Calculated properties

a bilayer of GaSe-type GaInS2 (S-Ga-In-S from the bottom) on GaSe-type GaInS2 (S-In-Ga-S from the bottom) midway between AbbA BccB and AbbA CaaC stacking, sites lettered from the bottom, anions in capitals by DFT-LDA (remark: not checked against measurements) → relative stacking energy (AbbA BccB set to zero) 18.12 meV per unit cell, van der Waals gap (distance between facing atomic planes) 3.075 angstrom
a bilayer of GaSe-type Ga2SeTe (Se-Ga-Ga-Te from the bottom) on GaSe-type Ga2SeTe (Te-Ga-Ga-Se from the bottom) with its upper layer shifted 5/12 of the cell's long diagonal from AbbA AbbA stacking, sites lettered from the bottom, anions in capitals, AbbA BccB is at 1/3 by r²SCAN+rVV10 (remark: not checked against measurements) → relative stacking energy (AbbA BccB set to zero) 10.11 meV per unit cell, van der Waals gap (distance between facing atomic planes) 3.305 angstrom, electrostatic potential difference (vacuum above minus vacuum below) -6.1 mV